Computed values

Sr4RhPt (space group C2/c), (001)-oriented surface, 8.3 Å thick by DFT (PBEsol) => vacuum work function 2.7 eV
HfTiCu, (110)-oriented slab, t ≈ 11 Å, outermost Cu atoms replaced with Pd by DFT (PBEsol) => vacuum work function 4.1 eV
NbTi2Te5Se (space group Cm) by r²SCAN+rVV10 => mean atomic volume 27 Å^3/atom
AgNCO (space group R-3), Fe dopant on an Ag site, site fraction 1/6 by DFT-LDA => total magnetization of the cell 3 Bohr magnetons, largest on-site spin moment 3.029 Bohr magnetons